Na₂S₃U [No. 12]
functional: mBEEF
remark: doubtful: the cell isn't fully relaxed
atomic volume: 22.9 Å³/atom

Co$_{2}$CuPtTi$_{2}$Si$_{6}$ [Pm]
functional: DFT-PBEsol
remark: doubtful: the cell's symmetry or starting geometry may have kept it from a lower structure
formation energy per atom: -0.33 eV/atom